Calculated properties

We ran r2SCAN+D4 on BiAuTe (P3m1) and found that its theoretical density is 10.98 g/cc and its Fermi-level density of states is 0.349 per eV per atom.
When Hf₈O₁₅ (P1) is calculated with r2SCAN, the theoretical density is 10.46 g/cc, the energy above the lowest-energy combination of other phases is 60 meV/atom and the E_coh is 7.73 eV atom⁻¹.
When half-Heusler ZrIrAs (F-43m) is calculated with r2SCAN, the theoretical density is 10.37 g/cc, the energy above the lowest-energy combination of other phases is -44 meV/atom and the E_coh is 6.29 eV atom⁻¹.
We ran r2SCAN on P₂O₅ (C2/c) and found that its theoretical density is 3.56 g/cc, its energy above the lowest-energy combination of other phases is 62 meV/atom and its E_coh is 5.05 eV atom⁻¹. In experiments on P2O5 (phase not stated), the density is 2300 kg/m³ (298 K) and the cohesive energy is 4.9855 eV per atom (298 K).
When CsLiBa₂TiNb₂O₁₀ (P4/nmm) is calculated with r2SCAN, the theoretical density is 5.71 g/cc, the energy above the lowest-energy combination of other phases is 21 meV/atom and the E_coh is 6.10 eV atom⁻¹.
When Ca₂Sc₅As₅S₂ (I4/mmm) is calculated with r2SCAN, the theoretical density is 4.16 g/cc, the energy above the lowest-energy combination of other phases is 32 meV/atom, the E_coh is 4.99 eV atom⁻¹ and the Fermi-level density of states is 0.07 per eV per atom.
When GeAs (Cmce) is calculated with r2SCAN, the theoretical density is 4.30 g/cc, the energy above the lowest-energy combination of other phases is 12 meV/atom and the E_coh is 3.42 eV atom⁻¹. When GeAs (tetragonal high-pressure phase (distorted NaCl), quenched, I4mm) is measured, the density is 6.1 g/cm³ (X-ray density).
We ran r2SCAN on Sn₂GeO₆ (P2₁/c) and found that its theoretical density is 6.74 g/cc, its energy above the lowest-energy combination of other phases is 33 meV/atom and its E_coh is 4.87 eV atom⁻¹.